DFT results

ZrMoO<sub>4</sub>(100) slab (Cmmm, no. 65), 6.7-Å-thick slab
functional: DFT-r2SCAN
surface energy σ: 0.98 J/m2

Ba<sub>2</sub>HgPSb (P2<sub>1</sub>/m, no. 11)
functional: DFT-PBEsol
θ<sub>D</sub> from the mean sound velocity: 163.7 K

Fr<sub>5</sub>AuBr<sub>4</sub>(100) slab (I4/mmm, no. 139), 10.3-Å-thick slab
functional: DFT-HSE06
average nearest-neighbor distance: 3.615 Å
slab thickness d between the centres of the outermost atoms: 7.902 Å
smallest interatomic separation: 3.601 Å

InGaO<sub>3</sub> II, Fe at the Ga position (Fe<sub>Ga</sub>), site fraction 1/6
functional: DD-r2SCANH
calculated widest band gap in the vicinity of the Fermi level: 3.872 eV
calculated HOMO-LUMO gap: 3.872 eV
net spin magnetization integrated over the cell: 5 μ_B
largest on-site spin moment: 4.241 μ_B
experiment: undoped InGaO3 (β-Ga2O3 type, C2/m): band gap 3.3 eV (approximate)

Ba<sub>6</sub>NO<sub>3</sub>F<sub>2</sub> (C2/m, no. 12), neutral missing Ba atom (v<sub>Ba</sub>) (site 2 of 2), 36 atoms per supercell, pure elements as reference
functional: DFT-HSE06
remark: doubtful: it includes the strain energy of another functional's geometry
defect formation enthalpy ΔH<sub>f</sub>: 0.09 eV

NiAg3In6 (P3m1), neutral In vacancy (next to 2 Ag, 6 In and 3 Ni), 30-atom cell, from the pure elements
functional: MACE-MPA-0 (machine-learned potential)
defect formation enthalpy ΔH<sub>f</sub>: 0.19 eV

Zr3W3Al2C4 (P-3m1), V substituting for Zr (6-fold site), 1 in 12
functional: DFT-HSE06
N(E) within ~0.4 eV of E<sub>F</sub>: 0.302 states/eV per atom

Pd<sub>8</sub>Si<sub>2</sub>P (P-1, no. 2), neutral missing Si atom (v<sub>Si</sub>), calculated in a cell of 33 atoms
functional: DFT-r2SCAN
average displacement of first-nearest-neighbor atoms away from the defect site: 0.001 Å
maximum host-atom displacement: 0.234 Å